Calculated properties

Ni3CoSi4 (Pm), (010)-plane biaxial strain: +1.5%; GFN1-xTB (tight binding); average volume per atom: 13.4 Å³ per atom
ordered Mg0.375Cd0.125Zn0.5Te (Pm); PBE; average volume per atom: 32.2 Å³ per atom
PdMg2Li (Fm-3m); PET-OMAD-S (machine-learned potential); average volume per atom: 16.4 Å³ per atom
Ga2NAs (P-4m2); PET-OMAD-S+D3(BJ) (machine-learned potential); average volume per atom: 16.0 Å³ per atom
Pb5C3Ge2 (P3m1); rev-vdW-DF2; average volume per atom: 23.4 Å³ per atom
SnCuAg2 (Pmn2_1), (001)-plane biaxial strain: -1.2%; PBE; average volume per atom: 18.0 Å³ per atom
Be3B2O6 (P4_2/mnm); PBEsol; average volume per atom: 6.9 Å³ per atom
Pb5C4Ge (P3m1); r2SCAN; average volume per atom: 21.1 Å³ per atom
ordered Ga0.75Al0.25As0.5Sb0.5 (R3m), (0001)-plane biaxial strain: +0.75%; PBE; average volume per atom: 27.3 Å³ per atom
Heusler Co2ZnGe, at 8 gigapascals; CHGNet 0.3.0 (machine-learned potential); average volume per atom: 11.4 Å³ per atom
Fe6PtNi (P4/mmm); EAM (force field) (remark: doubtful: it relaxed to a cell whose proportions differ from the given one's by over 8%); average volume per atom: 11.5 Å³ per atom
MnPbSe2 (I4_1/amd); PBE; average volume per atom: 24.6 Å³ per atom